DFT results

formula & functional & interfacial energy [J/m^2] \\
\hline
Cd2SeTe(001) contacted by palladium monosilicide & r²SCAN & 0.48 \\
C49-TiSi2 on Si(110), with segregated Pt & r²SCAN & 0.69 \\
AlGaAs2(001) contacted by holmium & r²SCAN & -2.85 \\
cadmium sulfide (0001) contacted by ZrNi2Ga & r²SCAN & -1.27 \\
Ga2AsSb(001) contacted by AuSn & r²SCAN & 0.57 \\
Mo3Si on Si(110), with segregated Ag & r²SCAN & 1.36 \\
ReO3 on SiGe(001) & r²SCAN & -2.83 \\
O-terminated diamond(100) contacted by TaSn2 & r²SCAN & -2.13 \\